First-principles data

1. the reaction CH3C(CH3)NC(CH3)NC(CH2)CH2* → CH3C(CH2)NC(CH3)NC(CH2)CH2* + H* on Cu(111): rev-vdW-DF2 (remark: this method missed its lab check) transition-state energy relative to the adsorbed reactant 0.67 eV
2. 1T-SnS$_2$ monolayer, free-standing, with one top-side S point vacancy and one Mg atom, transition state for permeation through the layer: r2SCAN+rVV10 h above the central plane of the sheet 2.10 Å, QTAIM charge of Mg 1.56 e, Hirshfeld magnetic moment of Mg 0.02 Bohr magnetons, net spin moment 0 Bohr magnetons, shortest Mg–S distance d$_{min}$ 2.45 Å, shortest Mg–Sn distance d$_{min}$ 2.84 Å
3. β-Si3N4(0001) with 6.0 NH2 and 6.0 NH per nm², etch step (*N)SiF3 + NH3(g) → *NH + SiF3(NH2)(g) (NH3 breaking the last Si-N back bond; once the site has reacted with 2 HF), 1.50 nm² cell: r2SCAN+rVV10 (remark: the saddle covers only a later part of the step) zero-point energy contribution to the activation energy from the adsorbed state 0.04 eV, zero-point energy correction to the transition-state energy, relative to the separated reactants 0.13 eV
4. electron-induced dipolar dissociation of gaseous B(CF$_3$)Cl$_2$ into Cl⁻ and B(CF$_3$)Cl⁺: PBE0-D3(BJ)//ωB97X-D3(BJ) (remark: not checked against measurements) thermodynamic threshold energy at 0 K 9.90 eV
5. amorphous Al2O3 with 7.2 OH per nm², C atom (bonded to H, 2 C and Hf; one of 10 alike) of intact adsorbed HfCp2Cl2, coverage 0.90 per nm²: HSE06 ΔSCF on r2SCAN+rVV10 geometries (remark: not checked against measurements; one small patch, and a learned potential made the glass; the surface is metastable, as it has a lower form) core-level C 1s binding-energy shift (relative to C bonded to H, 2 C and Hf in gaseous HfCp2Cl2) -0.87 eV
6. gas-phase dissociative ionization e⁻ + SiH2(NHtBu)2 → SiH(NHtBu)2 + H⁺ + 2 e⁻: B2GP-PLYP-D3(BJ)//ωB97X-D3(BJ) (remark: not checked against measurements) thermodynamic threshold energy at 0 K 17.46 eV
7. one cobalt atom on an unsupported, defect-free monolayer of 1H-NbS$_2$: rev-vdW-DF2 (remark: the same calculation in r2SCAN+rVV10 missed its lab check) E$_{bind}$ at the most favourable binding site, free-atom reference, positive when bound 4.61 eV, energy of the transition state for crossing the sheet, with the free atom as zero -2.68 eV, lowest-energy-site energy with respect to bulk cobalt 0.56 eV, energy at the through-sheet saddle point with respect to bulk cobalt 2.49 eV
8. wurtzite GaN with Gd on 8.33% of the cation sites, (0001) film at -3% biaxial strain, one quasi-random Ga44Gd4N48 cell: r2SCAN (remark: the same calculation in r2SCAN+rVV10 missed its lab check) ε$_∞$ perpendicular to c 5.47, extraordinary component of the high-frequency dielectric tensor, E ∥ c 5.84
9. Si2Cl6 adsorbed on Si-terminated CoSi2(111): detailed balance with unit sticking on rev-vdW-DF2 (remark: this method missed its lab check on binding energies) log10 of the desorption rate constant in s⁻¹ at 200 °C 12.5, log10 of the desorption rate constant in s⁻¹ at 300 °C 13.2, log10 of the desorption rate constant in s⁻¹ at 400 °C 13.7
10. wurtzite BeO, sulfur at the oxygen position: HSE06 (remark: a charge may not be stable) no-phonon line energy for electron trapping by the defect in charge state +1 8.03 eV, lattice relaxation energy for electron capture by the +1 charge state 1.44 eV, average phonon energy for electron capture in charge state +1 94 meV, Huang–Rhys factor (lower bound) for electron capture in the +1 charge state 15.4, classical electron capture barrier for charge state +1 7.53 eV, emission peak energy for radiative electron capture in charge state +1 6.59 eV
11. low-density amorphous structure of InGaZnO$_4$ at 4.75 grams per cubic centimetre, O atom (bonded to 2 Ga and 1 Zn; 3.58 Å from the defect) at interstitial H (charge -1; as H on metal; nearest metals Ga at 1.5 Å and In at 3.3 Å): r2SCAN (remark: not checked against measurements; a learned potential made the glass; usually not the lowest form at this charge; without the cell's charged background, about 0.2 eV higher per unit of positive charge; with the core hole its sign may differ) initial-state ΔBE(O 1s) vs. the O mean in the defect-free film -0.20 eV, initial-state oxygen 1s core-electron binding energy minus that of the same atom without the defect 0.05 eV
12. a-In-Ga-O (In:Ga = 2:1) containing an O_i defect, site that forms a peroxide in charge state 0, with O–In bond lengths of 2.14 and 2.15 Å for one O and 2.27, 2.28 and 2.63 Å for the other: DD-PBE0 (remark: a learned potential made the glass; not checked against measurements, and a related check on crystals missed; a single hole may be bound too weakly; one site in one model; includes a lasting rearrangement of the glass; a lower form of another sort isn't counted) (0/1-) CTL below the CBM 0.09 eV, (0/1-) CTL above the VBM 2.95 eV
13. ZrO$_2$, tetragonal, S.G. P42/nmc, 6.25% of cation sites occupied by Ce, 0% biaxial strain relative to the polar phase's (001) plane, lowest-energy orientation for this phase, one Zr$_{30}$Ce$_2$O$_{64}$ SQS cell: HSE06 on r2SCAN+rVV10 geometries (remark: not checked against measurements) calculated E$_g$ (counting any defect levels) 4.26 eV
14. surface-bound CHCHCHCHCCH on PtSi (011) in the b < a < c axis setting, Si-terminated: optB88-vdW//rev-vdW-DF2 (remark: the same calculation in rev-vdW-DF2 missed its lab check) formation energy referenced to gas-phase CH$_4$ and H$_2$ 6.55 eV
15. baddeleyite-type HfO$_2$, oxygen interstitial paired with silicon at the hafnium position, charge 0, at a 4-fold site of O, C1 symmetry, local vibrational mode: the 2nd highest of 2, mainly a stretch of O-Si: r2SCAN (remark: its lab check passed, but had no case like this; may lie within the host's longitudinal optical band) change in harmonic wavenumber when the defect's silicon-28 atom is replaced by silicon-30 -4.5 cm⁻¹
16. transition state for the gas-phase abstraction reaction ScBr$_3$ + H → ScBr$_2$ + HBr, doublet PES: ωB97X-D3(BJ) interatomic distance R(Sc-Br) of the cleaving bond 2.74 Å, Sc-Br Mayer bond order (breaking bond) 0.40, H-Br distance (forming bond) 1.44 Å, MBO of the forming H–Br bond 0.89
17. amorphous In-Ga-Zn oxide (In:Ga:Zn = 2:1:2), O atom (bonded to 1 In, 1 Ga and 2 Zn at 1.95 to 2.16 Å), defect-free, quenched sample 4: r2SCAN (remark: such values missed their lab check; a learned potential made the glass; the sign means little, as η is near 1) ¹⁷O C_Q 1.67 MHz, quadrupolar asymmetry parameter η$_Q$ 0.98
18. WF$_3$ adsorbate on the silicon-terminated (112) face of tetragonal-phase WSi$_2$: detailed balance with unit sticking on optB88-vdW//rev-vdW-DF2 (remark: the same calculation in rev-vdW-DF2 missed its lab check on binding energies; some starts fell apart, so it may be short-lived) log10 of the desorption rate constant in s⁻¹ at 200 °C -22.4, log10 of the desorption rate constant in s⁻¹ at 300 °C -15.4, log10 of the desorption rate constant in s⁻¹ at 400 °C -10.4
19. α-cristobalite SiO$_2$(101) surface with 4.9 single silanols/nm², etch step (*O)2Si(OH)2 + H2O(g) → (*O)Si(OH)3 + *OH (H2O breaking the Si-O back bond; once the site has reacted with 1 H2O), simulation box with 1.63 nm² in-plane area: r2SCAN+rVV10 (remark: not checked against measurements) energy change on adsorption of the intact reactant (negative if bound) -0.77 eV, reaction energy from separated reactants to product -0.23 eV, energy change on forming the product from the separated reactants at the most favourable site identified -0.37 eV
20. decomposition of chemisorbed or physisorbed Hf(NH)Br to surface-bound Hf(NH) and Br on Hf/N-terminated HfN(100): rev-vdW-DF2 (remark: this method puts whole depositions too far uphill; the program warned about an electronic state) reaction energy with each species adsorbed separately 0.81 eV
21. electron-attachment-induced C$_2$H$_4$ loss from gas-phase Ni(C$_2$H$_4$)(CO)$_3$ giving Ni(CO)$_3$⁻: B2GP-PLYP-D3(BJ)//ωB97X-D3(BJ) (remark: not checked against measurements; spin-contaminated) thermodynamic threshold energy at 0 K 0.22 eV
22. cubic diamond (C), hydrogen in an interstitial position, most stable configuration of each charge state: HSEsol V$_{rel}$ (q = -1, E$_F$ = VBM) 5.3 Å^3, relaxation volume for q = -1, E$_F$ at the CBM 4.4 Å^3, dE_f/dε_∥ ((001) biaxial strain, tension positive, charge state -1, E$_F$ = E$_{VBM}$) -275 meV/%, strain derivative of the defect formation energy for uniaxial stress along [110] (tensile strain positive), charge state -1, E$_F$ at the VBM, minimum over defect orientations -271 meV/%, max ∂E$_{form}$/∂ε for [110] uniaxial stress, tension positive, maximum taken over orientations, charge state q = -1, ε$_F$ = VBM -2 meV/%
23. gas-phase dissociative ionization e⁻ + BCl(NEtMe) → BCl + NEtMe⁺ (rearranged) + 2 e⁻: ωB97M-V//ωB97X-D3(BJ) (remark: not checked against measurements) thermodynamic threshold energy at 0 K 8.71 eV
24. zinc blende Ge$_{0.5}$Si$_{0.5}$ in F$\bar{4}$3m, nickel at the germanium position: DD-RSH-CAM (remark: a further charge may be stable; a charge may not be stable; this method missed its lab check) minimum stable charge q$_{min}$ -2 e